DFT results

| crystal | symmetry | system | functional | remark | result |
|---|---|---|---|---|---|
| N on Si's site near the interface of Al2O3 on Si(001) | - | 3.5 Å into the Si from interface 1, the upper (001) face of Si against Al2O3 | TASK | one site in one model; the same calculation in HSE06 missed its lab check | transition level above valence band of Si (0/-1) 0.81 eV |
| Mg in place of one Al atom 4.0 Å below the Al-terminated Al3Ta(110) surface | - | - | BEEF-vdW on rescaled rev-vdW-DF2 geometries | the same calculation in rev-vdW-DF2 missed its lab check on pure metals | substitution energy (Mg taken from solid Mg, Al returned to solid Al) 0.96 eV |
| 4-layer stack of BN in Ab Ca Bc Cb stacking | - | sites lettered from the bottom, anions in capitals | r²SCAN+rVV10 | not checked against measurements | valence band maximum relative to the vacuum above (at 0.95 of the way from Γ to K) -6.094 eV; share of the valence band maximum on layer 1 from the bottom 0.00 %; share of the valence band maximum on layer 2 from the bottom 1 %; share of the valence band maximum on layer 3 from the bottom 38 %; share of the valence band maximum on layer 4 from the bottom 61 %; conduction band minimum relative to the vacuum above (at M) -1.280 eV |
| O-vacancy defect near the interface of an amorphous SiO₂ film on amorphous InGaZnO₄ | - | 1.5 Å into the amorphous SiO2 from interface 2, at a site bonded to 2 Si | TASK | one site in one model; shallow levels aren't counted; includes a wider rearrangement of the stack | stable charge across the gap of amorphous InGaZnO4 2 e |
| beta-silicon nitride | P6₃/m | zirconium at the silicon position (Zr_Si), net spin 1 μB at charge -1 and 0 μB at charge -2 | r2SCAN meta-GGA | - | mass-weighted displacement ΔQ between the charge states (-1/-2) 2.23 amu^½ Å; largest displacement of an atom between the charge states (-1/-2) 0.22 Å |
| Ta(NH)Cl₅ adsorbate on an ε-TaN(10-11) slab with N termination | - | - | rev-vdW-DF2 | - | net Bader charge on the adsorbate -1.70 e; work function change on adsorption (one adsorbate per 1.12 nm²) 1.18 eV; highest harmonic wavenumber of the adsorbate 3292 cm-1 |
| Mo solute atom at the [001] symmetric tilt Σ5 (210) grain boundary in face-centred cubic Rh | - | one solute atom per 0.81 nm² | r2SCAN meta-GGA | only its sign was checked against measurements; the host has moments that may be an artifact | Rice-Wang change in the work of separation per solute atom (negative if embrittling) (solute left where the cleavage finds it) 0.34 eV; change in the work of separation per area (solute left where the cleavage finds it) 0.07 J/m² |
| non-crystalline InGaZnO₄ carrying 6.9 OH per nm² of surface | - | Cl atom (in Cl3Hf; bonded to Hf, and to Ga of the surface) of the adsorbed product of the step O-H* + HfCl4 → O-HfCl3* + HCl, coverage 0.86 per nm² | r²SCAN+rVV10 | one small patch, and a learned potential made the glass; the surface is metastable, as it has a lower form; the product may have lower forms | bond length Cl-Hf 2.54 Å; bond length Cl-Ga (to the surface) 2.61 Å; height above the adsorbate-free surface's top heavy atom -1.1 Å |